NaCl-type BrNa (-1.2% (001) biaxial strain) was studied in PBE+D3(BJ), where its lowest optical phonon at the zone centre (negative if imaginary) equals 138.4 cm⁻¹, its mean electronic relative permittivity equals 2.930, its long-wavelength refractive index (mean over directions) equals 1.712 and its birefringence (extraordinary less ordinary index) equals 0.000. Experiment gives unstrained BrNa (Fm-3m) an electronic permittivity of 2.59 and a refractive index of 1.641 (at 589 nm, 298 K).
Within GFN1-xTB (tight binding), SiGe [Pmma] (-2.4% uniaxial strain along [001], other dimensions held) is found to have a lowest optical phonon at the zone centre (negative if imaginary) of 71.47 cm⁻¹.